Within r2SCAN+rVV10, the HgSe₄Zn₃(110) surface (space group Pmn2₁, orthorhombic) (top layer HgSe, then ZnSe) is found to have a mean in-plane tensile surface stress of 0.1 N/m.
the Co₃Ga₂Ge(010) surface (space group Cmmm, orthorhombic) (top layer Ga, then Co) was studied in r2SCAN meta-GGA, where its mean in-plane tensile surface stress equals 4.3 N/m.
the C₁₂H₂₄MgO₂(010) surface (space group P1̄, triclinic) (top layer H (out of H₂C), then H (out of 4 H), H, a half-occupied layer of C, a half-occupied layer of C, 3 H (out of 4 H), H, HC (out of H₂C) and H₂C) was studied in r2SCAN+rVV10, where its mean in-plane tensile surface stress equals 0.1 N/m.
the ScSe₅(021) surface (space group Cmcm, orthorhombic) (top layer Se, then Se, Sc, Se and Se) was studied in r2SCAN+rVV10, where its mean in-plane tensile surface stress equals -0.7 N/m.
the CuIr₂Sc₄(011̄2) surface (space group R3̄m, rhombohedral) (top layer a half-occupied layer of Cu, then 2 Sc) was studied in r2SCAN meta-GGA, where its mean in-plane tensile surface stress equals 2.9 N/m.
The (10-14) surface of MgHfN2 (space group R-3m) (ending in MgHfN2 over MgHfN2) was studied in r2SCAN meta-GGA, where its mean in-plane tensile surface stress equals 3.3 N/m.
the CuMg₄O₅(401) surface (space group C2/m, monoclinic) (top layer O, then CuMg₄O₃) was studied in r2SCAN meta-GGA, where its mean in-plane tensile surface stress equals 3.2 N/m.
the In₂NTi₂(0001) surface (space group R3̄m, rhombohedral) (top layer In, then Ti) was studied in r2SCAN meta-GGA, where its mean in-plane tensile surface stress equals 2.7 N/m.
the Fe₂Mn₃Si₃(101̄0) surface (space group P6₃/mcm, hexagonal) (top layer Si, then Fe) was studied in r2SCAN meta-GGA, where its mean in-plane tensile surface stress equals 2.0 N/m.
Within r2SCAN meta-GGA, the titanium silicocarbide MAX phase(101̄2) surface (top layer a half-occupied layer of Si₂C₂, then Ti) is found to have a mean in-plane tensile surface stress of 1.0 N/m.
the CuMnO₆Te(100) surface (space group P4₂nm, tetragonal) (top layer 3 O, then CuMnTe) was studied in r2SCAN meta-GGA, where its mean in-plane tensile surface stress equals 1.6 N/m.
Within r2SCAN+rVV10, the AuCrTe₄(101̄) surface (space group P2/m, monoclinic) (top layer a half-occupied layer of Au, then Te) is found to have a mean in-plane tensile surface stress of 0.5 N/m.